{"compound": "Sc4SnSb2Se", "space_group": "I-42m", "method": "SCAN+rVV10", "remark": "doubtful", "hole mass (harmonic mean over directions) [m_e]": 1.133}
{"compound": "Na2BaSrB2O6", "space_group": "Cm", "system": "+2% biaxial strain in (100), no Poisson relaxation", "method": "DFT (r2SCAN)", "remark": "doubtful", "hole mass (harmonic mean over directions) [m_e]": 2.523}
{"compound": "Bi2Se3 (dibismuth triselenide)", "space_group": "P31c", "system": "+2% biaxial strain in (10-10), no Poisson relaxation", "experimental value": "unstrained Bi2Se3 (R-3m): hole mass 0.12 m_e", "method": "DFT (r2SCAN)", "remark": "doubtful", "hole mass (harmonic mean over directions) [m_e]": 1.232}
{"compound": "C28H30O2S2", "space_group": "P-1", "system": "pressure: 1.5 GPa", "method": "rVV10", "remark": "doubtful: the cell isn't fully relaxed", "hole mass (harmonic mean over directions) [m_e]": 1.783}
{"compound": "KNaBeGeI6", "space_group": "R3", "method": "DFT (PBEsol)", "hole mass (harmonic mean over directions) [m_e]": 1.742}
{"compound": "Rb2PdH6", "space_group": "Fm-3m", "system": "+1% biaxial strain in the (001) plane", "method": "mBJ", "remark": "doubtful", "hole mass (harmonic mean over directions) [m_e]": 4.956}
{"compound": "C12H4I4Te2S4", "space_group": "P-1", "method": "rVV10", "remark": "doubtful", "hole mass (harmonic mean over directions) [m_e]": 1.063}
{"compound": "C12H4I4Se2S4", "space_group": "P-1", "method": "HSE06+D3(BJ)", "remark": "doubtful: the gap is so narrow that the bands may be inverted", "hole mass (harmonic mean over directions) [m_e]": 0.885}
{"compound": "C7H7NO3Se", "space_group": "P-1", "method": "N12", "remark": "doubtful", "hole mass (harmonic mean over directions) [m_e]": 4.686}
{"compound": "Pb4CdS3Se2", "space_group": "I4/mmm", "method": "TASK", "hole mass (harmonic mean over directions) [m_e]": 0.230}
{"compound": "SrTaNO2", "space_group": "Pmc21", "system": "-1% strain applied along the [010] axis", "method": "DFT (PBEsol)", "remark": "doubtful", "hole mass (harmonic mean over directions) [m_e]": 0.729}
{"compound": "BaRhO6I", "space_group": "P312", "system": "pressure: 10 GPa", "method": "r2SCAN+rVV10", "remark": "doubtful", "hole mass (harmonic mean over directions) [m_e]": 3.699}